The initial uptake of HfCl4 after the inhibitor pyridine (100 Pa; a layer with a one-molecule gap in each cell wherever it stays) on clean Cu(111) vs. hydroxylated m-ZrO₂(1̄11) with 4.5 bridging OH/nm² (precursor at 10 Pa) was studied in transition-state theory on optB88-vdW//r2SCAN+rVV10 (no better than guessing on published processes) (remark: r2SCAN+rVV10 missed its lab check on sticking probabilities; first steps on ideal surfaces, not a film's selectivity; the limits are for a further step that takes 1 s or no time; this approach missed its lab check on selectivity; uptake on Cu(111) is rough; uptake on ZrO2 may be too high), where its minimum log10 ratio of the uptake rate on Cu(111) to that on ZrO₂ at 150 °C equals -8.1, its minimum log10 ratio of the uptake rate on Cu(111) to that on ZrO₂ at 250 °C equals -9.6, its minimum log10 ratio of the uptake rate on Cu(111) to that on ZrO₂ at 350 °C equals -10.6, its upper limit of log10 of the uptake rate on Cu(111) over that on ZrO₂ at 150 °C equals 0.0, its upper limit of log10 of the uptake rate on Cu(111) over that on ZrO₂ at 250 °C equals 0.0 and its upper limit of log10 of the uptake rate on Cu(111) over that on ZrO₂ at 350 °C equals 0.0.